DFT results

| compound | system | theory | remark | result |
|---|---|---|---|---|
| indium gallium oxide (amorphous, 3 In per 1 Ga) | H that isn't a hydroxyl's at an O vacancy holding one H (charge 0; with one electron trapped on metals) | r²SCAN | not checked against measurements; a learned potential made the glass; such forms are almost never the stable ones; some sites may ionize in a larger cell | average isotropic ¹H hyperfine coupling constant over 6 sites 32 MHz; isotropic part of the hydrogen-1 hyperfine tensor (lowest of 6 sites) 2.0 MHz; max. a_iso(¹H) over 6 sites 92 MHz; SD (1σ) of ¹H a_iso over 6 sites 32 MHz |
| gallium zinc oxide (amorphous, 1 Ga per 1 Zn) | H atom (neighbours Ga at 1.69 Å (which has 3 O), Zn at 1.83 Å (4 O); nearest O at 2.60 and 2.81 Å) at an O vacancy holding one H (charge 0; as H on metal; the missing O was bonded to 1 Ga and 2 Zn; nearest metals Ga at 1.7 Å, Zn at 2.0 Å, Zn at 2.1 Å, Ga at 2.9 Å and Zn at 3.3 Å) | LAK on r²SCAN geometries | not checked against measurements; a learned potential made the glass; it may ionize in a larger cell; this form is never the stable one in HSE06 | ¹H a_iso 110 MHz; ¹H hyperfine coupling tensor principal component (smallest in magnitude) 108 MHz; intermediate-magnitude principal value of the ¹H hyperfine tensor 108 MHz; principal hyperfine parameter A_ii of ¹H (largest in magnitude) 115 MHz |